DFT results

compound & case & method & remark & ¹⁷⁷Hf isotropic hyperfine parameter a_iso [MHz] & axial part (A∥ − A_iso)/2 of the ¹⁷⁷Hf hyperfine tensor [MHz] \\
\hline
monoclinic HfO₂ & Ti dopant on a Hf site neighboring a Sn dopant on a Hf site, charge +1, spin 1/2, about C1 symmetry, nucleus: Hf with 7 O at 2.03 to 2.23 Å, 2.23 Å from the atom with the most spin & DD-PBE0 on HSE06 geometries & hardly checked against measurements for such a metal; the isotropic part lacks core polarization & -13.5 & -0.63 \\